First-principles data

1. Cs2LiThBr6 (R-3m, rhombohedral): r²SCAN+rVV10 net moment 0.00 μB per atom
2. RuRhAs (P4/nmm): r2SCAN meta-GGA net moment 0.00 μB per atom
3. KCuZrF7 (Cmcm): r2SCAN meta-GGA net moment 0.00 μB per atom
4. MnP-type iron monophosphide (Pnma, orthorhombic): r2SCAN meta-GGA net moment 0.00 μB per atom
5. MoNiAs2 (P6_3/mmc, hexagonal): r2SCAN meta-GGA net moment 0.00 μB per atom
6. NaLiCu2Te2 (P4mm): HSE06 hybrid DFT net moment 0.00 μB per atom
7. YbMg4Te5 (I-4, tetragonal): r²SCAN+rVV10 net moment 0.00 μB per atom
8. double perovskite Pr2MgIrO6: r2SCAN meta-GGA (remark: 4f moments left out; the magnetic order is undecided) net moment 0.10 μB per atom
9. CsRbSr2F6 (Fm-3m, cubic): r2SCAN meta-GGA net moment 0.00 μB per atom
10. GaVO4 (I-4): r2SCAN meta-GGA net moment 0.00 μB per atom
11. Li3Ni2Ga3 (Pn-3m, cubic): GGA-PBE net moment 0.00 μB per atom
12. Heusler Ni2TaGa: GGA-PBE net moment 0.00 μB per atom
13. Eu6TeO12 (R-3, rhombohedral): r2SCAN meta-GGA net moment 1.89 μB per atom
14. KInI4 (I-42m, tetragonal): r2SCAN meta-GGA net moment 0.00 μB per atom
15. CaCrHO2 (P4_2/mnm, tetragonal): r²SCAN+rVV10 net moment 0.00 μB per atom
16. TlIr5Se8 (C2/m): r²SCAN+rVV10 net moment 0.00 μB per atom
17. Na2CdPb (Fm-3m, cubic): r2SCAN meta-GGA net moment 0.00 μB per atom
18. Re5Co3H (P3m1, trigonal): r2SCAN meta-GGA net moment 0.00 μB per atom
19. Ca4Cu3Zn2P5 (P6_3/mmc, hexagonal): r2SCAN meta-GGA net moment 0.00 μB per atom
20. rubidium copper trifluoride (RbCuF3) (Pbam, orthorhombic): r2SCAN meta-GGA net moment 0.00 μB per atom
21. Rb3Cu2Ge2Cl13 (Cm, monoclinic): r²SCAN+rVV10 net moment 0.00 μB per atom
22. ScMn6Ga2Ge4 (P6/mmm): r2SCAN meta-GGA (remark: the magnetic order is undecided) net moment 1.06 μB per atom
23. InSnCl3 (P6_3mc, hexagonal): r2SCAN meta-GGA net moment 0.00 μB per atom
24. Eu6PbSnO2 (P4/mmm): r2SCAN meta-GGA net moment 4.20 μB per atom